Simulation summary

When rhombohedral Sr₂PtNi₃ (R-3m) is calculated with SCAN+rVV10 (remark: doubtful: it includes the strain energy of another functional's geometry), the formation energy per atom is -0.25 eV per atom.

When tetragonal Nb₂TaMo₃ (P4mm) is calculated with DFT-PBEsol, the formation energy per atom is -0.12 eV per atom.

We ran DFT-PBEsol on CsKRbIrH6 (F-43m) and found that its formation energy per atom is -0.38 eV per atom.

We ran PET-OMat-S (machine-learned potential) on tetragonal Ru₂IrNi₂Al₅ (P4mm) and found that its formation energy per atom is -0.72 eV per atom.

When orthorhombic titanium monoboride (Cmcm) is calculated with DFT-HSE06 (remark: doubtful: it includes the strain energy of another functional's geometry), the formation energy per atom is -0.93 eV per atom. As measured, TiB (Pnma) has a formation enthalpy of -158.8 kJ/mol (literature value).

When tetragonal Zr₈Pt₂CuNi (I4/mmm) is calculated with MACE-MPA-0 (machine-learned potential), the formation energy per atom is -0.46 eV per atom.

When orthorhombic ordered AlTa₀.₅Nb₀.₅O₄ (Immm) is calculated with DFT-PBEsol, the formation energy per atom is -2.89 eV per atom.

We ran PET-OMat-S (machine-learned potential) on tetragonal AgCu₂Pt (I-4m2) and found that its formation energy per atom is -0.02 eV per atom.

When Mg3Y3ZnSi2 (P-62m) is calculated with rSCAN (remark: doubtful: it includes the strain energy of another functional's geometry), the formation energy per atom is -0.59 eV per atom.

When monoclinic Pb₂ZnO₂Br₂ (C2/m) is calculated with BEEF-vdW, the formation energy per atom is -1.28 eV per atom.

We ran rSCAN on orthorhombic KInH₂ (Cmcm) and found that its formation energy per atom is -0.22 eV per atom.

We ran revTPSS on tetragonal Zr₂PtH₂ (I4/mmm) (remark: doubtful: it includes the strain energy of another functional's geometry) and found that its formation energy per atom is -0.73 eV per atom.

We ran DFT-HSE06 on hexagonal CaScS₂ (P6₃/mmc) (remark: doubtful: it includes the strain energy of another functional's geometry) and found that its formation energy per atom is -2.09 eV per atom.

We ran DFT-r2SCAN on orthorhombic indium niobate (Cmcm) and found that its formation energy per atom is -2.42 eV per atom.

When hexagonal Sc₃PtGa₂Al₃ (P-62m) is calculated with DFT-r2SCAN, the formation energy per atom is -0.94 eV per atom.

We ran DFT-PBEsol on ZrV3N4 (I4/mmm) and found that its formation energy per atom is -1.24 eV per atom.

When LaCuAs (P-6m2) is calculated with SevenNet-0 (machine-learned potential), the formation energy per atom is -1.00 eV per atom.

When LiH3SO (C2/m) is calculated with r²SCAN+D3(BJ), the formation energy per atom is -0.88 eV per atom.

When tetragonal YPtP₂ (I-4m2) is calculated with DFT-HSE06, the formation energy per atom is -1.23 eV per atom.

When ScAlPAs (Cm) is calculated with DFT-HSE06, the formation energy per atom is -0.84 eV per atom.

We ran PET-MAD-S 1.6 (machine-learned potential) on tetragonal AgCuZnSnTe₄ (I-4) and found that its formation energy per atom is -0.28 eV per atom.

We ran r²SCAN+SOC on monoclinic Na₃Ir₃Se₅S (Cm) and found that its formation energy per atom is -0.74 eV per atom.

We ran DFT-r2SCAN on rhombohedral Pb₃SnSe₄ (R-3m) and found that its formation energy per atom is -0.61 eV per atom.

We ran DFT-r2SCAN on Na2O (P42/mnm) and found that its formation energy per atom is -1.34 eV per atom. When Na2O (α, cubic) is measured, the formation enthalpy is -418 kJ/mol (298 K).

When rhombohedral BaCaCuGe (R3m) is calculated with PET-OMat-S (machine-learned potential), the formation energy per atom is -0.35 eV per atom.

We ran rSCAN on trigonal Mo₂CrS₂Se₄ (P3m1) (remark: not the ground state; doubtful: it includes the strain energy of another functional's geometry) and found that its formation energy per atom is -0.67 eV per atom.

We ran DFT-r2SCAN on hexagonal CuAl (P6/mmm) and found that its formation energy per atom is -0.16 eV per atom. As measured, CuAl (η2, C2/m) has a formation enthalpy of -39.9 kJ/mol, or -0.207 eV/atom.

When monoclinic SnPt₃S₈ (C2/m) is calculated with BEEF-vdW (remark: doubtful: it relaxed to a cell whose proportions differ from the given one's by over 8%), the formation energy per atom is -0.40 eV per atom.

We ran DFT-r2SCAN on Sn7C (Pmm2) and found that its formation energy per atom is 0.38 eV per atom.

When GaSn2 (C2/m) is calculated with DFT (LDA), the formation energy per atom is 0.14 eV per atom.

When Cd7S2Se2Te3 (C2/m) is calculated with DFT-PBEsol, the formation energy per atom is -0.38 eV per atom.

When tetragonal MgGe₂S₂Se (I4/mmm) is calculated with WC (remark: doubtful: it includes the strain energy of another functional's geometry), the formation energy per atom is -0.62 eV per atom.